DFT results

compound & symmetry & system & experimental value & functional & remark & result \\
\hline
orthorhombic NaMg₅B₁₀C₂ & No. 38 & - & - & r2SCAN & - & total magnetic moment per atom 0.0 μB per atom \\
triclinic Hg₃V₂O₆ (mercury vanadium oxide) & No. 2 & carriers: electrons & - & HSE06 with spin-orbit coupling where it matters, over all directions & - & average electron effective mass 0.63 m₀ \\
hexagonal Ba₃Pd₂S (barium palladium sulfide) & No. 194 & (202̄1) facet & - & r2SCAN & may be polar & surface energy per unit area 0.5 J m⁻² \\
monoclinic ScOF & - & - & - & r2SCAN & - & shear modulus μ 69 GPa; tensile modulus 181 GPa \\
orthorhombic WSi₂ (tungsten silicide) & No. 66 & - & - & Boltzmann transport at a constant relaxation time (r2SCAN's bands fitted to HSE06's, with spin-orbit coupling) & - & undoped Seebeck coefficient at 600 K -36 uV/K; transport effective mass of electrons for n = 10²⁰ cm⁻³ at 600 K 0.29 m₀; CRTA Seebeck coefficient α at an n-type carrier density of 10²⁰ cm⁻³ and 600 K -50 uV/K; inertial (conductivity) effective mass at 600 K with 10²⁰ holes/cm³ 0.36 m₀; CRTA Seebeck coefficient α at a p-type carrier density of 10²⁰ cm⁻³ and 600 K -1 uV/K; n-type Fermi surface complexity factor Nv*K* at 10²⁰ cm⁻³ and 600 K 3.2 \\
hexagonal LaMgPt intermetallic & No. 189 & - & - & r2SCAN & - & spectral bandwidth of optical hyperbolicity 0.00 eV; CIE 1976 a,b chroma 18; CIE 1976 lightness (L*) 81; color coordinate a* -4; CIE 1976 colour parameter b* 17; minimum plasma frequency over polarization directions 2.88 eV \\
delafossite CuScO2 & R-3m & wavelength: 193 & - & HSE06 with independent particles & - & optical absorption coefficient at 193 nm (HSE06 bands) 52.10 per μm; ε∞ (HSE06-IPA) 4.35; Abbe value based on the HSE06 electronic structure 16.0 \\
hexagonal Ni₂Si (nickel silicide) & No. 189 & - & - & r2SCAN & - & vF (rms) 4.69 10⁵ m/s; plasma frequency ωp along a 3.57 eV; Drude plasma frequency for E ∥ b 3.57 eV; Drude plasma frequency for E ∥ c 4.80 eV \\
delafossite CuTaN₂ & No. 166 & - & - & r2SCAN+rVV10 & - & total magnetic moment per atom 0.0 μB per atom \\
hexagonal KF (potassium fluoride) & No. 194 & (101̄0) facet & KF (Fm-3m): ionisation energy = 10.44 eV (photoelectric threshold) & r2SCAN & - & E_vac − E_VBM 5.5 eV \\
orthorhombic MgBeS₂ (magnesium beryllium sulfide) & No. 33 & - & - & r2SCAN & - & computed band gap 4.6 eV \\
orthorhombic BiSbSe₃ & No. 62 & - & - & r2SCAN+rVV10 & - & maximum eigenvalue of the hole effective-mass tensor 2.74 m₀; energy separation between the highest and second-highest valence bands at the VBM k-point 0.02 eV; minimum energy spacing between the highest and second-highest valence bands near the band edge 0.00 eV; energy separation between the VBM and the opposite-spin valence band edge 0.00 eV \\